First-principles data

r2SCAN predicts that AuCuIr (P4/nmm) has an average Ir Bader charge of -0.15 e, an average Cu Bader charge of 0.32 e and an average Au Bader charge of -0.17 e.

r2SCAN predicts that Zn<sub>3</sub>Y<sub>2</sub> (Immm) has an average Y Bader charge of 1.50 e and an average Zn Bader charge of -1.00 e.

r2SCAN predicts that Ir<sub>11</sub>Mg<sub>6</sub>B<sub>5</sub> (Pmm2) has an average Mg Bader charge of 1.63 e, an average Ir Bader charge of -0.97 e and an average B Bader charge of 0.17 e.

r2SCAN+rVV10 predicts that C<sub>14</sub>H<sub>13</sub>N<sub>5</sub>O<sub>2</sub>S (P-1) has an average C Bader charge of 0.26 e, an average H Bader charge of 0.08 e, an average O Bader charge of -0.49 e, an average N Bader charge of -0.77 e and an average S Bader charge of 0.13 e.

r2SCAN gives Na3PSe3S (R3c) an average Na Bader charge of 0.86 e, an average P Bader charge of 0.80 e, an average Se Bader charge of -0.80 e and an average S Bader charge of -0.99 e.

r2SCAN+rVV10 gives C<sub>14</sub>H<sub>14</sub>N<sub>2</sub>S<sub>3</sub> (P-1) an average C Bader charge of -0.01 e, an average H Bader charge of 0.09 e, an average N Bader charge of -0.83 e and an average S Bader charge of 0.17 e.

r2SCAN gives Zn<sub>8</sub>PtRh<sub>2</sub> (Immm) an average Rh Bader charge of -0.80 e, an average Pt Bader charge of -1.12 e and an average Zn Bader charge of 0.34 e.

r2SCAN+rVV10 gives C<sub>12</sub>H<sub>23</sub>NO<sub>4</sub> (Cc) an average C Bader charge of 0.34 e, an average H Bader charge of 0.09 e, an average O Bader charge of -1.27 e and an average N Bader charge of -1.14 e.

r2SCAN predicts that ThCr2Si2-type LaCo2P2 (I4/mmm) has an average La Bader charge of 1.55 e, an average Co Bader charge of 0.09 e and an average P Bader charge of -0.86 e.

r2SCAN gives RbBrF<sub>2</sub> (P6<sub>3</sub>/mmc) an average Rb Bader charge of 0.93 e, an average Br Bader charge of 0.40 e and an average F Bader charge of -0.66 e.

r2SCAN+rVV10 gives C<sub>6</sub>H<sub>15</sub>Cl<sub>2</sub>N (P-1) an average C Bader charge of 0.13 e, an average H Bader charge of 0.09 e, an average N Bader charge of -1.07 e and an average Cl Bader charge of -0.54 e.

r2SCAN+rVV10 predicts that CuBi<sub>4</sub>Te<sub>7</sub> (P-3m1) has an average Bi Bader charge of 0.74 e, an average Cu Bader charge of 0.34 e and an average Te Bader charge of -0.47 e.

r2SCAN predicts that AlInHf<sub>2</sub> (P4/mmm) has an average Hf Bader charge of 0.74 e, an average In Bader charge of -1.04 e and an average Al Bader charge of -0.43 e.

r2SCAN+rVV10 gives ULi<sub>2</sub>Cs<sub>2</sub>S<sub>4</sub> (C2/m) an average Cs Bader charge of 0.79 e, an average Li Bader charge of 0.87 e, an average U Bader charge of 2.11 e and an average S Bader charge of -1.36 e.

r2SCAN predicts that Nb2NiRh (I4/mmm) has an average Nb Bader charge of 0.90 e, an average Ni Bader charge of -0.65 e and an average Rh Bader charge of -1.16 e.

r2SCAN+U predicts that Mn<sub>3</sub>YbBa<sub>4</sub>O<sub>12</sub> (R-3m) has an average Ba Bader charge of 1.61 e, an average Yb Bader charge of 2.19 e, an average Mn Bader charge of 1.96 e and an average O Bader charge of -1.21 e.